First-principles data

## wurtzite GaN (space group P63mc), Tc on Ga's site, charge +1, spin 1/2, about Cs symmetry, nucleus: Ga with 4 N at 1.93 to 1.99 Å, 3.21 Å from the atom with the most spin, mean of 2 alike
HSE06 results
nuclear quadrupole coupling constant (NQCC) of gallium-69: 15.8 MHz
EFG asymmetry parameter η: 0.23
atomic spin population (Voronoi partitioning): 0.010 electrons
s-orbital spin population in the atom's PAW sphere: 0.004 electrons
integrated p spin density inside the atomic PAW sphere: 0.008 electrons
d-orbital spin population in the atom's PAW sphere: 0.001 electrons

## slab model of the orthorhombic Pca21 HfO2 (010) surface (free-standing, 6 cation layers), polar axis c, 2×1 cell, bare, doped with 2 Y for Hf and 1 O vacancy per 53 Å² cell, dopants in the second cation layer at the face with the higher vacuum level before doping
r²SCAN on r²SCAN+rVV10 geometries results
remark: not checked against measurements
energy of solution of cubic bixbyite Y2O3 with formation of monoclinic HfO2: -0.234 eV per Y
ΔE_vac(doped) − ΔE_vac(undoped), both taken as the originally higher-E_vac face minus the originally lower one: -0.49 eV